Computed values

Crystal; Symmetry; System; Theory; Remark; Result
cubic Ta2CrRu; Fm-3m, No. 225; -; PBEsol; without LO-TO splitting; top zone-centre optical mode 272 cm-1
tetragonal Ta4WRu; P4/mmm, No. 123; -; PBEsol; -; volume per atom 16.5 Å³/atom
monoclinic Ta2CrMn2Re; C2/m, No. 12; -; r2SCAN; doubtful; "mean density of states in a window of roughly ±0.2 eV centred on EF 0.775 states/eV per atom; spin polarisation in the vicinity of the Fermi level 27.57 %; largest local magnetic moment (spin contribution) 2.536 Bohr magnetons"
Mo2PtCu; Pmm2; -; HSE06; -; "mean density of states in a window of roughly ±0.2 eV centred on EF 0.434 states/eV per atom; average band velocity magnitude at EF 4.786 10⁵ m/s"
CdTl2Cl2; I4/mmm; -; r2SCAN; -; "density 5.413 g/cm³; average nearest-neighbor distance ⟨dNN⟩ 3.226 Å; cell length a 5.212 Å; c-axis lattice parameter 13.38 Å; average Cd-site bond length (16 nearest neighbors) 4.183 Å"
MgPb3SnS5; R3m; -1.2% uniaxial strain along [0001]; HSE06; -; volume per atom 24.2 Å³/atom
TiZn2Ge; P4/mmm; on the lattice of HfZn2Ge; r2SCAN; -; "average nearest-neighbor distance ⟨dNN⟩ 2.782 Å; average Ti-site bond length (12 nearest neighbors) 2.834 Å"
tetragonal NbMoSi4; P4/mmm, No. 123; -; SCAN+rVV10; -; calculated bandgap energy 0.00 eV